DFT (r2SCAN) predicts that Pb at the Na position in orthorhombic RbNa2AuO2 (rubidium sodium gold oxide) [Pnnm] (1 out of 16) has a net magnetic moment of the simulation cell (spin only) of 1 Bohr magnetons and a maximum site-projected spin moment of 0.120 Bohr magnetons.

r²SCAN+D3(BJ)-ATM gives Ge at the P position (site 3 of 3) in orthorhombic In4P2AsSb [Pmm2] (1 out of 8) (remark: doubtful) a net magnetic moment of the simulation cell (spin only) of 0.491 Bohr magnetons and a maximum site-projected spin moment of 0.089 Bohr magnetons.